Computed values

LDA predicts that CoAuCuIn (#216) has a density of states N(E) averaged over approximately E_F ± 0.2 eV of 0.706 states/eV per atom and an average Fermi velocity of 4.429 10⁵ m/s.
GGA-PBE gives Ge2SiC (#160) a density of states N(E) averaged over approximately E_F ± 0.2 eV of 0.139 states/eV per atom.
WC gives PtAu (P-6m2) a density of states N(E) averaged over approximately E_F ± 0.2 eV of 0.505 states/eV per atom and an average Fermi velocity of 7.254 10⁵ m/s.
GGA-PBEsol predicts that the Cu(1 1 0) surface (#225) (8.8 Å film) (remark: doubtful) has a density of states N(E) averaged over approximately E_F ± 0.2 eV of 0.316 states/eV per atom.
r²SCAN gives the ordered TiSi0.5Ge0.5(0 1 0) surface (#12) (7.3 Å film) a density of states N(E) averaged over approximately E_F ± 0.2 eV of 0.764 states/eV per atom.
rSCAN predicts that the TiNbC2(11-20) surface (#166) (7.7 Å film) has a density of states N(E) averaged over approximately E_F ± 0.2 eV of 0.326 states/eV per atom.
WC gives the beta-ZrSi(0 1 0) surface (#63) (10.0 Å film) a density of states N(E) averaged over approximately E_F ± 0.2 eV of 0.806 states/eV per atom.
RPBE gives L11 NiCu (#166) (remark: doubtful) a density of states N(E) averaged over approximately E_F ± 0.2 eV of 0.814 states/eV per atom and a spin polarization near the Fermi level of -21.32 %.